First-principles data

compound & case & functional & on-site magnetic moment of the solute [Bohr magnetons] & defect-induced change in total magnetic moment [Bohr magnetons] \\
\hline
α-Co & tin substitutional & RPBE & -0.1 & -3.5 \\